Formula	Symmetry	Case	Functional	Remark	Result
the gas-phase ion-pair formation e⁻ + TiF4(NMe3) → TiF4⁻ + NMe3⁺ + e⁻	-	-	PBE0-D3(BJ)//ωB97X-D3(BJ)	not checked against measurements	thermochemical threshold Eth(0 K) 6.89 eV
NH2/NH-terminated β-Si3N4(0001) (6.0 NH2/nm², 6.0 NH/nm²)	-	etch step (*N)2SnF2 + HCl(g) → (*N)SnClF2 + *NH (HCl breaking the Sn-N back bond; once the site has reacted with 1 HF; Sn in place of the reacting Si atom; the site also has a dative bond to *NH2), A_cell = 1.50 nm²	r²SCAN+rVV10	a lower adsorbed state, with the proton already passed, may exist; a proton is already shared or passed in the adsorbed state	zero-point energy term ΔZPE in the reaction barrier from the adsorbed state -0.10 eV; ZPE correction to E_ads (before reaction) 0.13 eV
XeF2 adsorbate on hydroxylated monoclinic HfO2(-111) with surface densities of 2.3 nm⁻² terminal OH, 2.3 nm⁻² bridging OH and 2.3 nm⁻² H2O	-	coverage 0.76 per nm², reacted: split into Xe (unbound) and 2 × F (on Hf), 2 Xe-F bonds opened	RPBE-D3//r²SCAN+rVV10	not checked against measurements; other products may be lower	E_ads for reactive adsorption from the gas phase (negative if exothermic) -2.01 eV
Ta	Im-3m	Ru_Ta at the 1/2⟨111⟩ screw dislocation, 1/2⟨111⟩ dislocation, line along ⟨111⟩, one defect every 8.5 Å along the dislocation	r²SCAN on PBEsol geometries	this method missed its lab check; only the best place tried, as it's hardly bound or is repelled	binding energy to the dislocation (positive = attractive) -0.03 eV